{"compound": "Ti(C6H6) adsorbed on Si-terminated TiSi(210) (axes b < c < a)", "method": "rev-vdW-DF2", "sum of net atomic Bader charges over the adsorbate [e]": 0.45, "work function change upon adsorption at one adsorbate per 0.97 nm² [eV]": -0.72, "wavenumber of the stiffest harmonic adsorbate mode [cm-1]": 3129}
{"compound": "RuOCp adsorbed on Ru(10-15)", "method": "rev-vdW-DF2", "sum of net atomic Bader charges over the adsorbate [e]": -0.62, "work function change upon adsorption at one adsorbate per 1.35 nm² [eV]": -0.40, "wavenumber of the stiffest harmonic adsorbate mode [cm-1]": 3117}
{"compound": "N2H4 adsorbed on the clean Rh(111) surface", "system": "non-dissociative adsorption, θ = 1.01 nm⁻²", "method": "r²SCAN+rVV10", "adsorbate charge state from Bader charge analysis (net charge, electron gain negative) [e]": 0.26, "Φ(with adsorbate) − Φ(without adsorbate) [eV]": -1.55}
{"compound": "TaCl5 adsorbed on bare Co(0001)", "system": "coverage 1.19 per nm², intact", "method": "r²SCAN+rVV10", "adsorbate charge state from Bader charge analysis (net charge, electron gain negative) [e]": -0.85, "Φ(with adsorbate) − Φ(without adsorbate) [eV]": 0.39, "adsorbate magnetic moment, Hirshfeld spin analysis, magnitude [μ_B]": 0.65}
{"compound": "Hf(CH3O)(MeCp)2(CH3)(NH2) adsorbed on Hf/N-terminated HfN(100)", "method": "rev-vdW-DF2", "remark": "the program warned about an electronic state; some starts fell apart, so it may be short-lived", "sum of net atomic Bader charges over the adsorbate [e]": -0.98, "work function change upon adsorption at one adsorbate per 1.54 nm² [eV]": -0.31, "wavenumber of the stiffest harmonic adsorbate mode [cm-1]": 3375}
{"compound": "hexafluoroacetylacetone (enol) adsorbed on fluorinated α-Al2O3(0001), with 15.3 bridging F per nm²", "system": "non-dissociative adsorption, θ = 0.73 nm⁻²", "method": "r²SCAN+rVV10", "adsorbate charge state from Bader charge analysis (net charge, electron gain negative) [e]": 0.01, "adsorption-induced vacuum level shift [eV]": 0.07}
{"compound": "SiMe4 adsorbed on TiN(111), with a full layer of O in the places of the next N", "system": "non-dissociative adsorption, θ = 1.08 nm⁻²", "method": "r²SCAN+rVV10", "remark": "an idealized termination", "adsorbate charge state from Bader charge analysis (net charge, electron gain negative) [e]": 0.01, "Φ(with adsorbate) − Φ(without adsorbate) [eV]": -0.01}
{"compound": "Ti(OMe)4 adsorbed on bare Si(100), with buckled dimers (p(2×2))", "system": "non-dissociative adsorption, θ = 0.85 nm⁻²", "method": "r²SCAN+rVV10", "adsorbate charge state from Bader charge analysis (net charge, electron gain negative) [e]": -0.47, "adsorption-induced vacuum level shift [eV]": -1.31}
{"compound": "CH3CNC(CH3)NC(CH2)CH2 on Ni-terminated δ-Ni2Si(100), indexed with b < a < c", "method": "rev-vdW-DF2", "sum of net atomic Bader charges over the adsorbate [e]": -0.96, "work function change upon adsorption at one adsorbate per 1.05 nm² [eV]": -1.41, "wavenumber of the stiffest harmonic adsorbate mode [cm-1]": 3116}
{"compound": "acac adsorbed on Cu(111)", "system": "acac: acetylacetonate", "method": "rev-vdW-DF2", "sum of net atomic Bader charges over the adsorbate [e]": -0.70, "work function change upon adsorption at one adsorbate per 0.9 nm² [eV]": -1.03, "wavenumber of the stiffest harmonic adsorbate mode [cm-1]": 3106}
{"compound": "adsorbed Al(CH3)Cl on Mo(111)", "method": "rev-vdW-DF2", "remark": "some starts fell apart, so it may be short-lived", "sum of net atomic Bader charges over the adsorbate [e]": -0.14, "work function change upon adsorption at one adsorbate per 1.2 nm² [eV]": -0.03, "wavenumber of the stiffest harmonic adsorbate mode [cm-1]": 2961}
{"compound": "SiMe3(OH) adsorbed on hydroxylated anatase TiO2(001), with 4.7 terminal OH per nm²", "system": "coverage 0.78 per nm², intact", "method": "r²SCAN+rVV10", "remark": "the real surface's reconstruction is left out", "adsorbate charge state from Bader charge analysis (net charge, electron gain negative) [e]": 0.04, "adsorption-induced vacuum level shift [eV]": -0.22}
{"compound": "atomic Cl adsorbed on hydroxylated hexagonal La2O3(0001), with 10.0 OH per nm²", "system": "coverage 0.83 per nm²", "method": "r²SCAN+rVV10", "remark": "one of several forms of this termination; the surface is metastable, as it has a lower form", "adsorbate charge state from Bader charge analysis (net charge, electron gain negative) [e]": -0.79, "adsorption-induced vacuum level shift [eV]": 1.05, "adsorbate magnetic moment, Hirshfeld spin analysis, magnitude [μ_B]": 0.00}
{"compound": "atomic Cl adsorbed on bare NiAl(110)", "system": "coverage 1.08 per nm²", "method": "r²SCAN+rVV10", "adsorbate charge state from Bader charge analysis (net charge, electron gain negative) [e]": -0.73, "Φ(with adsorbate) − Φ(without adsorbate) [eV]": -0.05, "adsorbate magnetic moment, Hirshfeld spin analysis, magnitude [μ_B]": 0.00}
{"compound": "ZrI2 adsorbed on Si-terminated ZrSi2(021) (axes c < a < b)", "method": "rev-vdW-DF2", "sum of net atomic Bader charges over the adsorbate [e]": 0.38, "work function change upon adsorption at one adsorbate per 0.92 nm² [eV]": -0.12, "wavenumber of the stiffest harmonic adsorbate mode [cm-1]": 213}
{"compound": "NH3 adsorbed on the clean Ti(0001) surface", "system": "non-dissociative adsorption, θ = 0.84 nm⁻²", "method": "r²SCAN+rVV10", "remark": "the slab's magnetism is unchecked; the slab's magnetism is probably much exaggerated; some Bader basins are ill defined", "adsorbate charge state from Bader charge analysis (net charge, electron gain negative) [e]": 0.00}